{"compound": "InY2Zn", "space_group": "Fm-3m", "system": "biaxially strained by +0.5% in the (110) plane", "method": "r2SCAN", "ρ [g cm⁻³]": 5.970, "average nearest-neighbor distance ⟨d_NN⟩ [Å]": 3.177, "smallest first-neighbour distance of yttrium [Å]": 3.176, "distance from Y to its farthest first-shell neighbor [Å]": 3.196, "ε_zz (z normal to the (110) plane) [%]": -0.288}
{"compound": "BiCaSn2", "space_group": "P4/mmm", "method": "MACE-MPA-0 (machine-learned potential)", "lowest ω_opt(Γ) (< 0 if imaginary) [cm⁻¹]": 23.47}
{"compound": "AgBeGeLiS4", "space_group": "I-4", "method": "HSE06", "computed E_g^dir [eV]": 2.435}
{"compound": "B2NbW2", "space_group": "P4/mbm", "method": "PBEsol", "bulk modulus B_0 [GPa]": 314}
{"compound": "ordered Al0.75Ga0.25Se0.5S0.5", "space_group": "Pm", "method": "r2SCAN+D3(BJ)", "conduction-band effective mass [mₑ]": 0.45}
{"compound": "CaPRh", "space_group": "P-6m2", "method": "PET-OMat-S (machine-learned potential)", "shear modulus (VRH average) [GPa]": 44.72, "E_VRH [GPa]": 115.7, "C11 [GPa]": 206.2, "C12 [GPa]": 119.2, "C13 [GPa]": 23.93, "C33 [GPa]": 142.8}
{"compound": "CdO6SiY2", "space_group": "R-3", "method": "EV93", "mean high-frequency relative permittivity": 4.210, "polarization-averaged long-wavelength refractive index": 2.052, "signed birefringence (n_ε − n_ω)": -0.107}
{"compound": "Rb3BiF6", "space_group": "R3", "method": "SCAN+rVV10", "remark": "doubtful", "hole effective mass m_h* harmonically averaged over directions [mₑ]": 4.466}
{"compound": "ZnSnAs2", "space_group": "R3m", "method": "vdW-DF-C09", "average DOS within approximately ±0.2 eV of the Fermi level [states/eV per atom]": 0.061, "energy difference ΔE with respect to the I-42d phase [meV/atom]": 31.26}
{"compound": "Mg2CdHgS3Se", "space_group": "Pm", "method": "HSE06", "lowest ω_opt(Γ) (< 0 if imaginary) [cm⁻¹]": 32.21}
{"compound": "ordered GaSb0.2As0.8", "space_group": "I-4m2", "method": "PET-MAD-S 1.6 (machine-learned potential)", "lowest ω_opt(Γ) (< 0 if imaginary) [cm⁻¹]": 56.06}
{"compound": "Ag3RbSe2", "space_group": "P-3m1", "method": "PBEsol", "formation energy from the elements [eV/atom]": -0.37}